[LDA] Ta3NbV (C2/m), W substituting for Ta (next to 2 Nb, 8 Ta and 4 V), 16.7% W: density of states within about 0.4 eV of the Fermi energy = 1.312 states/eV per atom
[vdW-DF3-opt2] Al2Cu3NiHf2 (P3m1), zirconium atom occupying a hafnium lattice site (Zr(Hf)) (14-fold site), 1-in-8 replacement: ΔE_sub = -0.07 eV
[HSE06] CdAs2 (P2_1/c), (010) surface, 8.0 Å thin film: electron affinity (EA) = 4.10 eV
[PBEsol] PtSrBaGe (R3m), aluminum atom occupying a germanium lattice site (Al(Ge)), 1-in-7 replacement: ΔE_sub = 0.45 eV